First-principles data

Sn₃Cu₆PdNi₂ (space group Imm2), 20 GPa by DFT (PBEsol) -> DOS near E_F (about ±0.4 eV) 0.389 states/eV per atom
Au₇Ti₅ (space group C2/m) by DFT (r2SCAN) -> DOS near E_F (about ±0.4 eV) 0.646 states/eV per atom, spin polarisation near the Fermi level 21.68 %, highest spin magnetic moment among all atomic sites 0.807 μ_B
Sn3WTe2S2Se4 (space group Pm), on the lattice of Mo3WTe2S2Se4 by rev-vdW-DF2 -> DOS near E_F (about ±0.4 eV) 0.419 states/eV per atom
Nb₄O₅ (space group P4₂/nmc), +2.4% biaxial strain parallel to (100), zero out-of-plane strain by MS2 -> DOS near E_F (about ±0.4 eV) 0.348 states/eV per atom
Ga₅B₃N₇Sb (space group P3m1) by HISS -> DOS near E_F (about ±0.4 eV) 0.052 states/eV per atom
Sc4Hf2TlIn (space group P4/mmm), +1.5% biaxial strain in the (001) plane, other dimensions held by HSE12s -> DOS near E_F (about ±0.4 eV) 0.835 states/eV per atom, elastic strain energy 5.034 meV/atom, half-trace of the in-plane stress tensor (compression negative) 2.265 GPa
Hf4ZrS9Te (space group P3m1) by rev-vdW-DF2 -> DOS near E_F (about ±0.4 eV) 0.185 states/eV per atom
Sn₄SSe₆Te (space group P3m1) by r²SCAN+D3(BJ) -> DOS near E_F (about ±0.4 eV) 0.133 states/eV per atom